DFT results

| Formula | Space group | Case | Theory | E$_{surf}$ [J m⁻²] |
|---|---|---|---|---|
| La$_{2}$SnS$_{5}$ (100) surface | Pbam | 11.9 Å slab | PBE | 0.35 |